Computed values

thallium niobate (TlNbO3) in No. 148 by r2SCAN+U+rVV10 → E_f -2.37 eV atom⁻¹
LiPtH in No. 123 by r2SCAN meta-GGA → E_f -0.49 eV atom⁻¹
Co2Ni2BeB4 in No. 71 by r2SCAN meta-GGA → E_f -0.23 eV atom⁻¹
Al2B in No. 164 by r2SCAN meta-GGA → E_f 0.02 eV atom⁻¹
B1 lanthanum antimonide by r2SCAN+rVV10 → E_f -1.52 eV atom⁻¹ [lab value: formation enthalpy -70.8 kcal/mol (NaCl type)]
PoO(OH)F in No. 19 by r2SCAN+rVV10 → E_f -1.45 eV atom⁻¹
diselenium dichloride (Se2Cl2) in No. 13 by r2SCAN+D4 → E_f -0.26 eV atom⁻¹
Mo2Se3S in P3m1 by r2SCAN+rVV10 → E_f -0.81 eV atom⁻¹
MgZnAsF in No. 63 by r2SCAN+rVV10 → E_f -1.62 eV atom⁻¹
CsSrBi in No. 129 by r2SCAN+rVV10 → E_f -0.91 eV atom⁻¹
Tl3(BH4)Cl2 in P3m1 by vdW-DF-cx → E_f -0.43 eV atom⁻¹
Cs2PdCl4 in P4/mmm by r2SCAN+rVV10 → E_f -1.69 eV atom⁻¹